First-principles data

[r2SCAN shifted to the HSE06 gap] Mg₂PaN₃ (space group #71): refractive index along the a axis at 589 nm = 2.74, nb(589 nm) = 2.67, refractive index along the c axis at 589 nm = 2.55
[r2SCAN shifted to the HSE06 gap] Li₃Nb₇O₁₉ (space group #176): real part of the refractive index at 589 nm with the electric field perpendicular to c = 2.37, refractive index along the c axis at 589 nm = 2.44
[r2SCAN shifted to the HSE06 gap] GaSb₄F₁₃ (space group #82): real part of the refractive index at 589 nm with the electric field perpendicular to c = 1.73, refractive index along the c axis at 589 nm = 1.77
[r2SCAN+U+rVV10 shifted to the HSE06 gap] KTl₂TiCl₆ (space group #2): refractive index (589 nm, 31° from c) = 1.91, refractive index for 589 nm light polarised at an angle of 36° to the a-axis = 1.92, refractive index at 589 nm in a direction 34° from the b axis = 1.94
[r2SCAN+U shifted to the HSE06 gap] BiCr₂TaO₈ (space group #65): refractive index along the a axis at 589 nm = 2.85, nb(589 nm) = 2.35, refractive index along the c axis at 589 nm = 2.96
[r2SCAN shifted to the HSE06 gap] scheelite scandium orthovanadate: real part of the refractive index at 589 nm with the electric field perpendicular to c = 2.47, refractive index along the c axis at 589 nm = 2.27
[r2SCAN shifted to the HSE06 gap] RaY₂F₈ (space group #12): refractive index (589 nm, 39° from c) = 1.55, refractive index for 589 nm light polarised at an angle of 31° to the a-axis = 1.56, nb(589 nm) = 1.57
[r2SCAN+U shifted to the HSE06 gap] KUCl₅ (space group #15): refractive index (589 nm, 10° from c) = 1.64, nb(589 nm) = 1.69, refractive index at 589 nm nearly normal to the bc plane = 1.70
[r2SCAN+rVV10 shifted to the HSE06 gap] YSbBr₆ (space group #5): refractive index along c* at a wavelength of 589 nm = 2.20, refractive index along the a axis at 589 nm = 2.28, nb(589 nm) = 2.28
[r2SCAN+rVV10 shifted to the HSE06 gap] PbY₂Br₂ (space group #166): real part of the refractive index at 589 nm with the electric field perpendicular to c = 1.54, refractive index along the c axis at 589 nm = 3.54
[r2SCAN+U shifted to the HSE06 gap] MoP₄O₁₂ (space group #2): refractive index at 589 nm in a direction 58° from the b axis = 1.70, refractive index (589 nm, 13° from c) = 1.76, refractive index for 589 nm light polarised at an angle of 24° to the a-axis = 1.87
[r2SCAN+rVV10 shifted to the HSE06 gap] Ag₄HfSe₄ (space group #121): real part of the refractive index at 589 nm with the electric field perpendicular to c = 2.83, refractive index along the c axis at 589 nm = 2.80
[r2SCAN shifted to the HSE06 gap+SOC] Rb₂UF₈ (space group #44): refractive index along the a axis at 589 nm = 1.62, nb(589 nm) = 1.65, refractive index along the c axis at 589 nm = 1.60
[r2SCAN+rVV10 shifted to the HSE06 gap] C₁₁H₁₃NO₃S (space group #2): refractive index for 589 nm light polarised at an angle of 31° to the a-axis = 1.59, refractive index (589 nm, 14° from c) = 1.90, refractive index at 589 nm in a direction 9° from the b axis = 1.94
[r2SCAN+U shifted to the HSE06 gap] manganese(II) selenate (space group #31): refractive index along the a axis at 589 nm = 1.81, nb(589 nm) = 1.87, refractive index along the c axis at 589 nm = 1.87
[r2SCAN+U+rVV10 shifted to the HSE06 gap] RbYCoCl₆ (space group #5): refractive index along the c axis at 589 nm = 1.68, refractive index along the a axis at 589 nm = 1.70, nb(589 nm) = 1.70
[r2SCAN+rVV10 shifted to the HSE06 gap] CsRbAl2Br8 (space group R-3): real part of the refractive index at 589 nm with the electric field perpendicular to c = 1.73, refractive index along the c axis at 589 nm = 1.72
[r2SCAN shifted to the HSE06 gap] Y₂CrO₆ (space group #121): real part of the refractive index at 589 nm with the electric field perpendicular to c = 2.16, refractive index along the c axis at 589 nm = 2.19
[r2SCAN+rVV10 shifted to the HSE06 gap] Np₂H₂Br₃Cl (space group #156): real part of the refractive index at 589 nm with the electric field perpendicular to c = 2.19, refractive index along the c axis at 589 nm = 2.06
[r2SCAN shifted to the HSE06 gap] CuNbO₃ (space group #2): refractive index for 589 nm light polarised at an angle of 34° to the a-axis = 2.55, refractive index at 589 nm in a direction 35° from the b axis = 2.78, refractive index (589 nm, 40° from c) = 3.23
[r2SCAN shifted to the HSE06 gap] Na2WTe4O12 (space group C2/c): nb(589 nm) = 2.11, refractive index for 589 nm light polarised at an angle of 7° to the a-axis = 2.14, refractive index (589 nm, nearly ⊥ ab plane) = 2.22
[r2SCAN shifted to the HSE06 gap] LiHgRhF₆ (space group #163): real part of the refractive index at 589 nm with the electric field perpendicular to c = 1.77, refractive index along the c axis at 589 nm = 1.79
[r2SCAN shifted to the HSE06 gap] Pb₃TiO₆ (space group #36): refractive index along the a axis at 589 nm = 3.03, nb(589 nm) = 2.59, refractive index along the c axis at 589 nm = 2.53
[r2SCAN shifted to the HSE06 gap+SOC] Sr₂ZnBiSb (space group #36): refractive index along the a axis at 589 nm = 4.40, nb(589 nm) = 4.18, refractive index along the c axis at 589 nm = 4.11